Computed values

r²SCAN+rVV10 run on trigonal tin sesquisulfide [P-3m1] finished: formation energy = -0.50 eV per atom [observed: Sn2S3 (Pnma): formation enthalpy = -63 kcal/mol, or -0.546 eV/atom (298 K)]